A thin film exposing the (11-20) face of tungsten monophosphide (roughly 10 Å in thickness, outermost P sites occupied by Sb) was studied in DFT (PBEsol), where its density of states within about 0.2 eV of the Fermi level equals 0.639 states/eV per atom.
Within DFT (LDA), MoWTa (No. 42) is found to have a density of states within about 0.2 eV of the Fermi level of 0.471 states/eV per atom and a mean Fermi velocity of 7.946 10⁵ m/s.
Within DFT (PBEsol), the (010) surface of FeNiB2 (Amm2) (4.3 Å film) is found to have a density of states within about 0.2 eV of the Fermi level of 0.762 states/eV per atom, a spin polarisation near the Fermi level of -27.41 % and a largest spin moment on one atom of 1.878 μB.
the CoW2B2 (100) surface (No. 71) (t_film = 9.5 Å) was studied in DFT (PBE), where its density of states within about 0.2 eV of the Fermi level equals 0.465 states/eV per atom.
the Al4Ti (11-20) surface (No. 166) (t_film = 7.3 Å) was studied in DFT (PBE) (remark: doubtful), where its density of states within about 0.2 eV of the Fermi level equals 0.586 states/eV per atom.
Within DFT (PBE), the (010) surface of HfZrSi2 (Pmc21) (10.6 Å film) is found to have a density of states within about 0.2 eV of the Fermi level of 0.657 states/eV per atom.
A thin film exposing the (0001) face of tantalum disilicide (roughly 9 Å in thickness, outermost Si sites occupied by Al) was studied in DFT (PBE), where its density of states within about 0.2 eV of the Fermi level equals 0.535 states/eV per atom.
Within r2SCAN+D3(BJ), an isolated sheet of WNbS4 (No. 8) (1-layer slab) is found to have a density of states within about 0.2 eV of the Fermi level of 0.404 states/eV per atom.